DFT results

formula, system, method, remark, Cl_Cu–V_Cu pair migration barrier along [-101] [eV], Cl_Cu–V_Cu pair migration barrier along [1-21] [eV]
Cl diffusion along the coincidence interface of Cu(111) with Al-terminated α-Al2O3(0001), "commensurate 13:4 interface supercell, rotated 13.9°, Al2O3 strained -4.2%/-4.2%", RPBE, the same calculation in r2SCAN missed its lab check; an idealized interface; the cell's two interfaces act on each other across the thin layer, 1.63, 1.63